DFT results

compound; space group; system; theory; remark; surface energy [J/m²]
Sr2PdAl(11-20) slab; #160; film thickness 8.7 Å; HSE03; doubtful: it includes the strain energy of another functional's geometry; 0.61